Calculated properties

diamond cubic Si [Fd-3m], Be on Si's site, charge -1, C3v but nearly Td symmetry
functional: PBEsol at r2SCAN's lattice
⟨d(Be–Si)⟩ (defect Be, 3 neighbors, 64-site cell): 2.197 angstrom